NiAl (nickel monoaluminide) (space group Pm-3m), random substitution of nickel by rhenium, 24% of Ni sites, equivalent to 11.8 per 100 total lattice sites | GGA-PBEsol | atomic RMSD from ideal lattice sites: 0.09 Å | largest principal strain against the perfect crystal at equal volume, in any cell, uncertain by up to 2 points: 0.4 %
Cu (copper) (space group Fm-3m), random substitution of copper by hafnium, c = 2.9/100 per lattice site | GGA-PBEsol | atomic RMSD from ideal lattice sites: 0.08 Å | largest principal strain against the perfect crystal at equal volume, in any cell, uncertain by up to 2 points: 1.2 %
Ta (tantalum) (space group Im-3m), random substitution of tantalum by zinc, c = 3.0/100 per lattice site | GGA-PBEsol | atomic RMSD from ideal lattice sites: 0.02 Å | largest principal strain against the perfect crystal at equal volume, in any cell, uncertain by up to 2 points: 0.2 %
NiSi2 (space group Fm-3m), randomly placed Cu atoms on Si sites, 12.1 per 100 lattice sites, or 18% of the Si sites | GGA-PBEsol | atomic RMSD from ideal lattice sites: 0.11 Å | largest principal strain against the perfect crystal at equal volume, in any cell, uncertain by up to 2 points: 0.5 %